Simulation summary

r2SCAN ΔSCF on HSE06 geometries gives an O atom (bonded to 3 Ga at 1.91 to 1.95 Å; 0.3 Å from the defect's centre; 1.4 Å into the GaN from the interface at the Ga face (0001) of GaN) at an N vacancy (charge -1; 1.3 Å into the GaN from the interface at the Ga face (0001) of GaN) in a stack of SiO2/GaN structure with polar interfaces (remark: atoms' shifts narrowly missed their lab check; one small model of the interface; atoms move off their sites) an EB(O 1s, with defect) − EB(O 1s, same atom without defect) of 0.40 eV.
LAK ΔSCF on r2SCAN geometries predicts that an O atom (neighbours Ga at 1.85 Å (which has 4 O), Zn at 1.93 Å (4 O), Zn at 1.96 Å (4 O); 3.1 Å from the defect) at an O vacancy (charge 0; the missing O was bonded to 4 Zn; nearest metals Zn at 1.6 Å, Zn at 1.7 Å, Zn at 1.9 Å, Zn at 2.4 Å and Zn at 3.1 Å) in amorphous Ga-Zn-O with Ga:Zn = 1:5 (remark: not checked against measurements; a learned potential made the glass) has an O 1s core-level shift (CLS) from the mean O binding energy in the pristine film of -0.12 eV.